TiO₂ (rutile phase, 8-f.u. supercell, 1 Ti replaced with C), stress-free, space group Cm, the ideal rutile cell's axes a ≤ b / r2SCAN+rVV10 (remark: this method missed its lab check; the cell is polar, so this may be a frozen ferroelectric's response; undoped rutile TiO2 comes out much too soft) / frequency of the a-polarised soft phonon: 77 1/cm / soft phonon frequency for polarization along b: 77 1/cm / soft-mode frequency ωs in the c direction: 97 1/cm / proportion of the ionic dielectric response along a arising from the soft phonon: 0.51 / Δε_soft/ε_ion along b: 0.16 / soft-mode fraction of the ionic dielectric tensor component ε_ion,cc: 0.41
TiO₂ in the rutile structure with Al on 2 of the Ti sites and Li on 2 of the interstitial sites in 8 formula units, most stable of the configurations tested, unstressed C2 structure, axes as in ideal rutile with a ≤ b / DFT-PBEsol (remark: the same calculation in r2SCAN+rVV10 missed its lab check; undoped rutile TiO2 comes out much too soft) / frequency of the a-polarised soft phonon: 195 1/cm / soft phonon frequency for polarization along b: 195 1/cm / soft-mode frequency ωs in the c direction: 162 1/cm / proportion of the ionic dielectric response along a arising from the soft phonon: 0.42 / Δε_soft/ε_ion along b: 0.38 / soft-mode fraction of the ionic dielectric tensor component ε_ion,cc: 0.25